Computed values

PBEsol predicts that Zn$_{2}$Ge$_{2}$P$_{3}$As in C2, #5 has an average distance between Zn and its 4 nearest neighbours of 2.368 Å.

r2SCAN predicts that Zn$_{2}$AlIr$_{6}$Nb$_{3}$Ca$_{3}$ in F222, #22 has an average distance between Zn and its 4 nearest neighbours of 2.591 Å.

r2SCAN predicts that CuZnHgBSe4 in C2 has an average distance between Zn and its 4 nearest neighbours of 2.459 Å.

PBEsol predicts that Na$_{4}$ZnMgSi$_{2}$Se$_{8}$ in Amm2, #38 has an average distance between Zn and its 4 nearest neighbours of 2.503 Å.

HSE06 gives Cd$_{2}$Zn$_{2}$STe$_{3}$ in Cmm2, #35 an average distance between Zn and its 4 nearest neighbours of 2.606 Å.

HSE06 predicts that HfZnMgO$_{4}$ in Cm, #8 has an average distance between Zn and its 4 nearest neighbours of 1.987 Å and an average distance between Mg and its 4 nearest neighbours of 1.968 Å.

r2SCAN predicts that ZnMg$_{3}$Cd$_{4}$S$_{2}$Te$_{6}$ in Cm, #8 has an average distance between Zn and its 4 nearest neighbours of 2.667 Å and an average distance between Mg and its 4 nearest neighbours of 2.700 Å.

PBEsol predicts that ZnMg$_{3}$Cd$_{2}$O$_{6}$ in Cm, #8 has an average distance between Zn and its 4 nearest neighbours of 1.989 Å and an average distance between Mg and its 4 nearest neighbours of 1.981 Å.

PBEsol predicts that CdZnMg$_{2}$S$_{4}$ in Cm, #8 has an average distance between Zn and its 4 nearest neighbours of 2.353 Å and an average distance between Cd and its 4 nearest neighbours of 2.508 Å.

HSE06 predicts that ZnMgSSe in Cm, #8 has an average distance between Zn and its 4 nearest neighbours of 2.432 Å.